Computed values

## CoGaY(10-10) slab (space group P-62m, No. 189), 17.9 Å film
HSE results
density of electronic states g(E) within roughly 0.2 eV on either side of the Fermi level: 0.549 states/eV per atom

## BrHIY, neutral H vacancy in a sheet, 36-atom cell, from the pure elements
r2SCAN+rVV10 results
formation energy: 1.13 eV

## Co$_{3}$FeNi$_{8}$(10-10) slab (space group P-31m, No. 162), 3.7 Å film
PBEsol+DMFT results
largest screened d-shell local moment in the paramagnetic phase: 2.580 Bohr magnetons
maximum short-time (τ = 0) d-shell moment: 2.756 Bohr magnetons

## Sc4PdNi3 (space group R-3m), (10-10) surface, 6.5 Å film
r²SCAN results
specific surface energy: 1.60 J m⁻²

## O$_{3}$SiZn(010) slab (space group Pnc2, No. 30), 14.4 Å film
GGA-PBEsol results
calculated E$_{g}$^dir: 2.788 eV

## Al$_{5}$Co$_{2}$ (space group P6$_{3}$/mmc, No. 194), Ti substitutional on Al (next to 6 Al and 6 Co), 1 in 20
TM results
density of electronic states g(E) within roughly 0.4 eV on either side of the Fermi level: 0.311 states/eV per atom

## Mo$_{2}$N$_{6}$TiZr$_{3}$ (space group P-1, No. 2), neutral N vacancy (next to 1 Mo, 2 Ti and 3 Zr), 36-atom cell
HSE results
density of electronic states g(E) within roughly 0.4 eV on either side of the Fermi level: 0.293 states/eV per atom

## ordered LaP$_{0.2}$Sb$_{0.8}$(100) slab (space group I4/mmm, No. 139), 9.0 Å film
GGA-PBEsol results
specific surface energy: 1.01 J m⁻²